{"formula": "aqueous [Ge(C3H4O3)(OH)4]²⁻", "case": "octahedral, singlet, ligand bound by 1 alcohol O and 1 carboxyl O; ligand, in any protonation state: L-lactate", "xc": "B3LYP-D4/C-PCM with no outer waters", "r(Ge–O), ligand alcohol [Å]": 1.900, "Ge–O_carboxyl bond distance [Å]": 2.047, "length of the shortest Ge–OH bond [Å]": 1.882, "largest Ge–O(hydroxido) bond distance [Å]": 1.919}